Simulation summary

formula & system & method & remark & disproportionation energy U_eff for 2 D^q → D^(q+1) + D^(q−1), q = +1 [eV] \\
\hline
interstitial O near the interface of amorphous Al2O3 on amorphous SiO2 & 0.9 Å into the amorphous Al2O3 from interface 2, bonded to 4 Al at charge +2, bonded to 4 Al at charge -2 & HSE06 & one site in one model; the defect moves or rebonds away from this site; not converged with the cell's size; an unsure charge correction; this method missed its lab check & -0.30 \\